Computed values

When Sr₂NiCuAl₄ [Amm2] is calculated with r2SCAN meta-GGA, the lightness in the CIE L*a*b* color space is 72, the CIE a* is 0.00, the CIELAB b* (+ yellow, − blue) is -2 and the C*ab is 2.

When BaLa2Mn2O7 [I4/mmm] is calculated with r2SCAN+U, the lightness in the CIE L*a*b* color space is 36, the CIE a* is 6, the CIELAB b* (+ yellow, − blue) is 0.00 and the C*ab is 6.

When V₆Mo₅Sb [Immm] is calculated with r2SCAN meta-GGA, the lightness in the CIE L*a*b* color space is 80, the CIE a* is 2, the CIELAB b* (+ yellow, − blue) is -1 and the C*ab is 2.

When Ti₂CoPt [P4/mmm] is calculated with r2SCAN meta-GGA, the lightness in the CIE L*a*b* color space is 76, the CIE a* is 1, the CIELAB b* (+ yellow, − blue) is 2 and the C*ab is 3.

We ran r2SCAN meta-GGA on NiIr [C2/m] and found that its lightness in the CIE L*a*b* color space is 89, its CIE a* is 0.00, its CIELAB b* (+ yellow, − blue) is 4 and its C*ab is 4.

When MgCo₃Si₇ [R3̄c] is calculated with r2SCAN meta-GGA, the lightness in the CIE L*a*b* color space is 77, the CIE a* is -2, the CIELAB b* (+ yellow, − blue) is 1 and the C*ab is 2.

We ran r2SCAN meta-GGA on LaPd₄GaAl₂ [R3̄m] and found that its lightness in the CIE L*a*b* color space is 81, its CIE a* is 7, its CIELAB b* (+ yellow, − blue) is 16 and its C*ab is 18.

We ran r2SCAN meta-GGA on MgNiPdAl [F4̄3m] and found that its lightness in the CIE L*a*b* color space is 74, its CIE a* is 3, its CIELAB b* (+ yellow, − blue) is 2 and its C*ab is 4.